Within PBEsol, a 6-atom Al cluster on the bare RuAl(110) surface (energetically preferred flat adsorption geometry) is found to have a shortest Al-Al distance within the cluster of 2.57 Å, a shortest distance to a surface Ru atom of 2.37 Å, a net Bader charge on the cluster of 5.08 e, a net Hirshfeld spin moment on the cluster of 0.0 μB and an adhesion energy against the free cluster frozen in this shape (positive if bound) of 17.69 eV.
Within r2SCAN, an excess argon atom in a-Ta36Si14N50 (in one cell, at the most stable site, with nearby atoms N 2.59, N 2.64, N 2.68, N 2.70, Ta 2.85, Si 2.87, N 2.88, N 2.90, Ta 2.93, N 2.95, Si 2.97, Ta 3.12, Ta 3.16, Ta 3.41 Å away) (remark: a learned potential made the glass) is found to have a Bader charge of Ar of -0.09 e, a rough partial volume of Ar of 13.0 Å³ and a largest displacement of a host atom (one of Ta) of 0.71 Å.
Within r2SCAN, Fe migration by the vacancy mechanism in BN in F-43m (path: the lowest for long-range travel, on B's site, paired with a vacancy of B, charge -3) (remark: not checked against measurements) is found to have a migration barrier at a hydrostatic volume change of -1.5% of 4.623 eV, a migration barrier at a hydrostatic volume change of +1.5% of 4.485 eV, a migration barrier at -2% biaxial strain in the (001) plane in the most favourable orientation of 4.295 eV, a migration barrier at +2% biaxial strain in the (001) plane in the most favourable orientation of 4.138 eV, a migration barrier at -1% strain under uniaxial stress along [110] in the most favourable orientation of 4.570 eV and a migration barrier at +1% strain under uniaxial stress along [110] in the most favourable orientation of 4.428 eV.
Within r2SCAN+rVV10 with HSE06 band edges, interstitial Ni in α-As2Te3 in C2/m (remark: a lower state may be missing; a further charge may be stable; a charge may not be stable; this method missed its lab check) is found to have a highest stable charge of 2 e and a lowest stable charge of 0.00 e.
the Ta-decorated Σ3(112)/[1-10] STGB in fcc-Rh (dopant on Rh site, 5.65 dopant atoms/nm²) was studied in PBEsol + Landauer transport (remark: the same calculation in r2SCAN missed its lab check on pure metals' clean boundaries; the solute hardly binds there; the solute's site lies off the boundary plane; may not be converged), where its specific resistance added to the clean boundary's equals 0.304 fΩ m², its specific resistance equals 0.689 fΩ m², its mean electron reflection probability equals 61.3 % and its Landauer conductance per area equals 0.8893 ×10¹⁵ S/m².
The reaction B-C + HBr → B-Br + H-C of one molecule with one B-C bond in Si28B24N54C8H10 model of amorphous SiBCN with 8 at.% hydrogen (at one 1.57 Å bond taken as typical, where the attacked boron bonds to 2 N and 1 C and the departing carbon to 2 B and 2 Si, making angles of 108°, 113° and 114° with the bond) was studied in PBE0-D3(BJ) on r2SCAN+rVV10 geometries (remark: barely checked against measurements; the glass is a bond-switching model; other bonds change too; this glass's gap and easiest reactions may be those of defects; probably about 0.2 eV too low, to judge by coupled cluster on molecules), where its transition-state energy (relative to the free gas and the empty glass) equals 3.27 eV and its activation barrier (from the molecule's lowest state beside the bond) equals 1.47 eV.
Within r2SCAN+rVV10, the reaction 1/2 F2(g) → F(surface) on F/AlN(10-10) with 8.6 F atoms nm⁻² adsorbed on the originally clean surface (A = 0.93 nm² per surface cell) (remark: not checked against measurements; a rebuilt layer, which a real surface needn't reach) is found to have a mean reaction energy (from 6.5 per nm² up to this coverage) of -3.42 eV.
The Ca-C pair (Ca_Zr–C_O) in monoclinic zirconia (charge -1, spin 1/2, on the O site with 3 Zr at a mean 2.09 Å, about C1 symmetry, nucleus: Ca with 6 O at 2.21 to 2.42 Å, part of the defect, 2.99 Å from the atom with the most spin) was studied in HSE06 (remark: the isotropic part lacks core polarization), where its principal ⁴³Ca hyperfine value (smallest in size) equals 0.50 MHz, its principal ⁴³Ca hyperfine value (middle in size) equals 0.69 MHz and its principal ⁴³Ca hyperfine value (largest in size) equals 0.75 MHz.
Within transition-state theory with Eckart tunneling on PBE0-D3(BJ)//ωB97X-D3(BJ), the oxo-transfer reaction Ir(CH2CHCH2)(CO)2 + N2O → IrO(CH2CHCH2)(CO)2 + N2 in the gas phase (remark: the same calculation in ωB97M-V missed its lab check on rates; a far lower saddle may exist) is found to have a log10 of the rate constant in cm³ molecule⁻¹ s⁻¹ (100 °C, high-pressure limit) of -40.2, a log10 of the rate constant in cm³ molecule⁻¹ s⁻¹ (200 °C, high-pressure limit) of -34.4, a log10 of the rate constant in cm³ molecule⁻¹ s⁻¹ (300 °C, high-pressure limit) of -30.6 and a log10 of the rate constant in cm³ molecule⁻¹ s⁻¹ (400 °C, high-pressure limit) of -27.9.
Interstitial Cl in zinc-blende ZnS in F-43m was studied in r2SCAN, where its Bader charge of the Cl atom (defect charge +1) equals -0.35 e and its Bader charge of the Cl atom (defect charge -1) equals -0.67 e.
Within harmonic transition-state theory on RPBE//rev-vdW-DF2, the dissociation of adsorbed CH2 into adsorbed CH and H on Al(CH3)-precovered Al/Rh-terminated RhAl(110) (5.9 Al(CH3)/nm²) (lateral cell area: 1.01 nm²) (remark: the surface itself rearranges; only an estimate, as no saddle converged) is found to have a log10 of the forward rate constant in s⁻¹ (200 °C) of -2.3, a log10 of the forward rate constant in s⁻¹ (300 °C) of 0.4 and a log10 of the forward rate constant in s⁻¹ (400 °C) of 2.3.
COH(a) → CO(a) + H(a) on the Al-terminated (100) face of NiAl was studied in harmonic transition-state theory on r2SCAN+rVV10//rev-vdW-DF2 (remark: the same calculation in rev-vdW-DF2 missed its lab check on barriers; only an estimate, as no saddle converged), where its log10 of the forward rate constant in s⁻¹ (200 °C) equals 5.5, its log10 of the forward rate constant in s⁻¹ (300 °C) equals 6.6, its log10 of the forward rate constant in s⁻¹ (400 °C) equals 7.4 and its log10 of the backward rate constant in s⁻¹ (300 °C, per site at unit coverages) equals -6.4.
Ta on Ga's site in beta-Ga2O3 in C2/m (charge +1, spin 1/2, on the Ga site with 6 O at a mean 2.00 Å, about Cs symmetry, nucleus: Ga with 4 O at 1.82 to 1.90 Å, 3.38 Å from the atom with the most spin) was studied in HSE06 (remark: sensitive to the k-mesh; the isotropic part lacks core polarization), where its isotropic ⁶⁹Ga hyperfine coupling a equals 11.4 MHz and its axial ⁶⁹Ga hyperfine coupling b (A∥ = a + 2b) equals 0.59 MHz.
H in place of one Ir atom 0.6 Å below the Si-terminated IrSi(011) surface (axes b < a < c, H sits at the side of the vacancy, whose formation is included) was studied in RPBE on rescaled rev-vdW-DF2 geometries (remark: the same calculation in rev-vdW-DF2 missed its lab check on pure metals; metastable, as the impurity lies lower away from the site), where its substitution energy (H taken from gaseous ½ H2, Ir returned to solid Ir) equals 1.86 eV and its segregation energy (from the like site 3.5 Å deep, negative if this site is favored) equals 0.24 eV.
Within r2SCAN, an O atom (bonded to 4 In; 3.10 Å from the defect) at an O vacancy holding one H (charge -1; as H on metal; the missing O was bonded to 3 In; nearest metals In at 2.1 Å, In at 2.2 Å, In at 2.3 Å, Zn at 3.1 Å and Zn at 3.2 Å) in amorphous InZnO_x (In/Zn = 1/1) (remark: such values missed their lab check; a learned potential made the glass; it may ionize in a larger cell; metals trap two of the electrons, and in HSE06 such forms are almost never as stable as charge +1) is found to have a quadrupole coupling C_Q of ¹⁷O of -4.15 MHz and a field-gradient asymmetry η of 0.79.
Within HSE06, vanadium (V, which isn't a vacancy) on Si's site next to interstitial C in 4H-SiC in P63mc (4H polytype, charge +1, spin 1, on the quasi-cubic site of Si, about C3v symmetry, nucleus: C with 4 Si at 1.85 to 1.89 Å, 3.89 Å from the atom with the most spin, mean of 6 alike) (remark: the ground state is unsure) is found to have an isotropic ¹³C hyperfine coupling a of 3.66 MHz, an axial ¹³C hyperfine coupling b (A∥ = a + 2b) of 0.76 MHz, a net spin on the atom (in its Voronoi cell) of 0.011 electrons, a net s spin on the atom (in its PAW sphere) of 0.001 electrons and a net p spin on the atom (in its PAW sphere) of 0.006 electrons.
the aqueous conversion of [Ce(CHO2)(H2O)7]²⁺ (dodecahedral, doublet, ligand bound by 1 carboxyl O) to [Ce(CHO2)(H2O)7]²⁺ (capped square antiprismatic, doublet, ligand bound by 2 carboxyl O) (ligand, in any protonation state: formate) was studied in r2SCAN-D4/SMD//B3LYP-D4 with no outer waters (remark: not checked against measurements; Ce's f orbital was held fixed, which can move it by several kJ/mol), where its standard Gibbs energy change at 25 °C equals 4.0 kJ/mol.
the insertion channel of the gas-phase SiF2 + ZrF4 reaction leading to Zr(SiF3)F3 was studied in CCSD(T)//ωB97X-D3(BJ) (remark: the same calculation in ωB97M-V missed its lab check on transition metals' reaction enthalpies; a species has a lower isomer), where its reaction enthalpy at 298 K equals -53.5 kJ/mol.
Within HSE06 on r2SCAN geometries, an O atom (bonded to 1 In, 2 Ga and 1 Zn; 2.84 Å from the defect) at an O vacancy (charge 0; the missing O was bonded to 1 In and 2 Ga; nearest metals Ga at 1.6 Å, In at 1.7 Å, Ga at 2.8 Å, Ga at 3.2 Å and Ga at 3.6 Å) in amorphous oxide with a metal composition of In:Ga:Zn = 2:3:1 (remark: such values missed their lab check; a learned potential made the glass; includes a lasting rearrangement of the glass) is found to have a quadrupole coupling C_Q of ¹⁷O of 2.31 MHz.
The reaction Sr-O + NH3 → Sr-NH2 + H-O of one molecule with one Sr-O bond in non-crystalline SrTiO3 (at one 2.79 Å bond picked as typical, with the attacked Sr bonded to 8 O, and the leaving O to 3 Ti and 2 Sr at angles of 75°, 83°, 88° and 161° to the bond) was studied in PBE0-D3(BJ) on r2SCAN+rVV10 geometries (remark: a learned potential made the glass; the attacked bond doesn't fully break), where its calculated gap of the cell at Γ (at the transition state) equals 5.47 eV and its calculated gap of the cell at Γ (in the product) equals 5.05 eV.
ZrI4* + AlI2* → AlI3* + ZrI3* on the Al-terminated (110) surface of D0₂₃ ZrAl3 was studied in RPBE//rev-vdW-DF2 (remark: only an estimate, as no saddle converged; further bonds break past the saddle), where its activation barrier from the separately adsorbed reactants equals 0.65 eV.
The H-Sn pair (H_i–Sn_In) in CuAu-I ordered In0.5Ga0.5As in P-4m2 (In and Ga in alternate (001) planes (the real alloy is mostly random), charge 0, Cs symmetry, local vibrational mode: the 2nd highest of 3, a bend or wag of H across its bond to Sn) was studied in HSE06 at r2SCAN's lattice, where its harmonic wavenumber (64-site cell, one k-point) equals 767 cm-1.
A substrate-free layer, 1.13 nm thick, parallel to the (10-10) plane of vanadium disilicide in P6222 (17 atomic layers, symmetric Si termination, as-cut d12 = 0.64 Å to the subsurface Si layer) was studied in r2SCAN (remark: this method missed its lab check on elements' work functions; magnetic here, unlike the bulk, perhaps spuriously), where its work function equals 4.42 eV.
Within TASK, interstitial oxygen near the interface between amorphous Al2O3 and the underlying amorphous In3GaZn2O8 (interface 2, 6.2 Å into a-In3GaZn2O8, bonds to 1 In + 2 O (q = +2) and to 2 In + 1 Zn (q = -2)) (remark: one site in one model; shallow levels aren't counted; the defect moves or rebonds away from this site; its depth differs with its charge) is found to have a stable charge with the Fermi level at the VBM of amorphous In3GaZn2O8 of 1 e and a stable charge with the Fermi level at the CBM of amorphous In3GaZn2O8 of -2 e.